Computed values

crystal & system & theory & remark & result \\
\hline
amorphous Ga-Zn oxide (Ga:Zn = 1:1) & O atom (bonded to 1 Ga and 2 Zn; 3.86 Å from the defect) at interstitial H (charge +1; as a hydroxyl; nearest metals Zn at 2.3 Å, Zn at 2.3 Å, Ga at 2.4 Å, Zn at 2.5 Å and Ga at 3.0 Å) & HSE06 on r2SCAN geometries & such values missed their lab check; a learned potential made the glass & quadrupole coupling C_Q of ¹⁷O 3.88 MHz \\
a-In-Ga-O (cation ratio In:Ga = 1:1) & O atom (bonded to 3 In and 1 Ga; to 2 In and 1 Ga without the defect; 2.46 Å from the defect) at an O vacancy holding one H (charge -1; as H on metal; the missing O was bonded to 3 In and 1 Ga; nearest metals Ga at 1.7 Å, In at 2.0 Å, In at 2.4 Å, In at 2.7 Å and In at 2.9 Å) & LAK on r2SCAN geometries & such values missed their lab check; a learned potential made the glass; the structure isn't a minimum in HSE06; it may ionize in a larger cell; metals trap two of the electrons, and in HSE06 such forms are almost never as stable as charge +1 & quadrupole coupling C_Q of ¹⁷O 2.69 MHz \\
fluorinated monoclinic ZrO$_2$(001) with 7.5 × 10¹⁴ bridging F atoms/cm² & surface O atom (bonded to 2 Zr, and to Si of the adsorbate; level with the adsorbate-free surface's top heavy atom) beside reacted SiMe3Cl (split into C3H9Si (on O) and Cl (on Zr)), adsorbed at an areal density of 0.93/nm² & PBEsol ΔSCF on r2SCAN+rVV10 geometries & its lab check passed, but had no case like this; other products may be lower & core-level O 1s binding energy (from the vacuum level of the adsorbate-free surface, calibrated to one measured line) 536.82 eV; core-level O 1s binding-energy shift (relative to the substrate's own line) 0.60 eV \\
amorphous indium gallium zinc oxide with an atomic ratio of In:Ga:Zn = 2:1:1 & In atom (bonded to 6 O at 2.10 to 2.23 Å), melt-quench model no. 8, without defects & HSE06 on r2SCAN geometries & such values missed their lab check, which had only other elements; a learned potential made the glass & quadrupole coupling C_Q of ¹¹⁵In -96 MHz \\
amorphous Ga-Zn oxide (Ga:Zn = 2:1) & Ga atom (bonded to 5 O; 2.46 Å from the defect) at interstitial H (charge +1; as a hydroxyl; nearest metals Ga at 2.3 Å, Ga at 2.5 Å, Ga at 2.5 Å, Ga at 2.7 Å and Zn at 2.8 Å) & LAK on r2SCAN geometries & such values missed their lab check; a learned potential made the glass; includes a lasting rearrangement of the glass & quadrupole coupling C_Q of ⁷¹Ga 14.1 MHz \\
lone W adatom on the Ir-alloyed Cu(111) surface, with Ir in 25% of top-layer sites & - & PBEsol & the same calculation in r2SCAN+rVV10 missed its lab check on metal adatoms; the adatom is metastable, as it's lower once it enters or rearranges the surface; the added element's arrangement is assumed & adsorption energy from the free atom (negative if bound) -5.288 eV \\
S_O near the a-HfO$_2$/monolayer MoS$_2$ interface & site in the amorphous HfO$_2$ film, 1.2 Å off interface 1, CN = 3 (Hf) & TASK & one site in one model; one charge is only metastable; includes a wider rearrangement of the stack; not converged with the cell's size; the same calculation in HSE06 missed its lab check & transition level above valence band of monolayer MoS2 (+4/+3) 1.78 eV \\
α-cristobalite SiO2(101) with 4.9 single silanols per nm² & C atom (in C4H12NOSi; bonded to 3 H and N; one of 2 alike) of the adsorbed product of the step O-SiMe2(NMe2)* + N2O → O-SiMe(NMe2)(OMe)* + N2 (earlier: SiMe2(NMe2)2 binds at O-H and loses NMe2 as HNMe2), coverage 0.61 per nm² & HSE06 ΔSCF on r2SCAN+rVV10 geometries & not checked against measurements; the product may have lower forms & core-level C 1s binding-energy shift (relative to C bonded to 3 H and N in gaseous SiMe2(NMe2)2) 0.33 eV \\